Calculated properties

Within r2SCAN meta-GGA, orthorhombic SnAuSb2 (Cmmm) (under 0.5 GPa pressure) (remark: without LO-TO splitting) is found to have an ω_max(Γ) of 132 1/cm. tetragonal ordered Cd0.5Hg0.5Se (P4/mmm) was studied in DFT (PBEsol), where its volume equals 22.5 Å3/atom. rhombohedral WV6O12 (R-3) was studied in DFT (PBEsol), where its wavenumber of the lowest-lying optical phonon at the Brillouin zone centre (negative if imaginary) equals 120.2 1/cm. hexagonal SnInHf4N2 (P-6m2) was studied in BEEF-vdW, where its E_f equals -0.96 eV/atom. Within DFT (PBEsol), tetragonal NbZrSb (I4/mmm) (ε_biax = -2% in the (100) plane) (remark: without LO-TO splitting) is found to have an ω_max(Γ) of 250 1/cm. Within DFT (PBEsol), rhombohedral RaLi4Sb2 (R-3m) (ε_biax = -1% in the (0001) plane) is found to have a volume of 24.4 Å3/atom. Within HSE06 hybrid DFT, tetragonal ZnAg2Pt2 (I4/mmm) is found to have a calculated band gap of 0.00 eV. Within r2SCAN meta-GGA, HfZr5Rh4Cu2 (I4mm) (+1.5% biaxial strain in the (110) plane) is found to have a wavenumber of the lowest-lying optical phonon at the Brillouin zone centre (negative if imaginary) of 27.71 1/cm. Within r2SCAN meta-GGA, rhombohedral InSn2N (R3m) is found to have an average DOS within approximately ±0.2 eV of the Fermi level of 0.355 states/eV per atom and an average vF of 8.640 10⁵ m/s. Within optB86b-vdW, rhombohedral ZnPtSr2 (R3m) is found to have an E_f of -0.59 eV/atom. Within DFT-LDA, monoclinic VZrTa10 (C2/m) is found to have an average DOS within approximately ±0.4 eV of the Fermi level of 1.457 states/eV per atom. Within AM05, trigonal ordered Na0.5Li0.5BeAs (P-3m1) is found to have a GH of 35.67 GPa, a VRH Young's modulus of 85.06 GPa, a C11 of 171.5 GPa, a C12 of 39.49 GPa and a C13 of 13.71 GPa. Within AK13, Cd6Te5Se (Cm) (+2.25% biaxial strain in the (010) plane) is found to have a calculated band gap of 1.52 eV. layered perovskite distrontium titanate was studied in r2SCAN+D3(BJ)-ATM, where its ω_max(Γ) of the simulation cell equals 831.4 1/cm. Within PET-OMat-S (machine-learned potential), rhombohedral PbSi8C (R3m) is found to have a wavenumber of the lowest-lying optical phonon at the Brillouin zone centre (negative if imaginary) of 41.20 1/cm. rhombohedral SnGe2Sb2Te6 (R3m) was studied in HSE06 hybrid DFT, where its calculated band gap equals 0.00 eV. Within DFT (PBEsol), monoclinic ordered RaSr0.5Ca0.5Br4 (C2/m) is found to have an E_f of -2.26 eV/atom. fluorite-type SiO2 (Fm-3m) was studied in HSE06+BSE, where its index of refraction at 589 nm (excitons included) equals 2.066. When SiO2 (amorphous) is measured, the refractive index is 1.458 (fibre core). Within HSEsol, orthorhombic SnAg3Ba (Fmm2) is found to have an average DOS within approximately ±0.4 eV of the Fermi level of 0.328 states/eV per atom. baddeleyite-type titanium(IV) oxide was studied in PET-MAD-S 1.6 (machine-learned potential), where its wavenumber of the lowest-lying optical phonon at the Brillouin zone centre (negative if imaginary) equals 117.4 1/cm. Within rVV10, trigonal Zr2TiS3Se3 (P3m1) (remark: doubtful: the gap is so narrow that the bands may be inverted) is found to have a reciprocal of the direction-averaged inverse hole effective mass of 0.178 m₀. orthorhombic ordered Mg0.875Hg0.125O (Cmmm) was studied in r2SCAN meta-GGA, where its reciprocal of the direction-averaged inverse hole effective mass equals 1.373 m₀. Within TM, cubic AuCa2Si (Fm-3m) is found to have an average DOS within approximately ±0.2 eV of the Fermi level of 0.472 states/eV per atom and an average vF of 5.988 10⁵ m/s. Within BEEF-vdW, 1T-niobium(IV) telluride (P-3m1) is found to have an average DOS within approximately ±0.2 eV of the Fermi level of 0.714 states/eV per atom and an average vF of 4.062 10⁵ m/s.